Calculated properties

amorphous SiO2 with 4.1 OH per nm², etch step (*O)3Si(OH) + HF(g) + HF(g) → (*O)3SiF + HF(g) + H2O(g) (HF replacing OH, with a second HF as the proton's relay), at a site where one Si atom starts bonded to O at 1.59, O at 1.61, O at 1.64, O at 1.65 Å, 1.45 nm² cell; ωB97M-V//r2SCAN+rVV10 (remark: r2SCAN+rVV10 missed its lab check on barriers; one patch of a glass that a learned potential made; one site of one small amorphous model; the surface is metastable, as it has a lower form); activation barrier (from the adsorbed state): 1.23 eV; transition-state energy (relative to the separated reactants): -0.04 eV; reverse barrier (from the adsorbed products): 0.88 eV; overall barrier (largest rise from any state to a later one, desorption included): 1.23 eV
Ge(110):H (1 H per top Ge), etch step Cl2(g) → Cl (on a further Ge) + Cl (on the site's own Ge), with the surface's Ge-Ge and Ge-Ge parted, and Ge-H formed (the first reaction of Cl2 near the Ge-Ge chain bond of (*Ge)(*GeH)2GeH), simulation cell of 1.36 nm²; rev-vdW-DF2//r2SCAN+rVV10 (remark: r2SCAN+rVV10 missed its lab check on barriers; a lower path may exist; another bond may react more easily); activation barrier (from the adsorbed state): 0.60 eV; transition-state energy (relative to the separated reactants): 0.35 eV; reverse barrier: 1.75 eV
Si(110):H (1 H per top Si), etch step (*Si)(*SiH)Si(OH)2 + H2O(g) → (*SiH)Si(OH)3 + *SiH (H2O breaking the Si-Si back bond; once the site has reacted with 1 H2O), simulation cell of 1.25 nm²; HSE06-D3(BJ)//r2SCAN+rVV10 (remark: r2SCAN+rVV10 missed its lab check on barriers); activation barrier (from the adsorbed state): 1.12 eV; transition-state energy (relative to the separated reactants): 0.64 eV; reverse barrier: 2.02 eV; overall barrier (largest rise from any state to a later one): 1.12 eV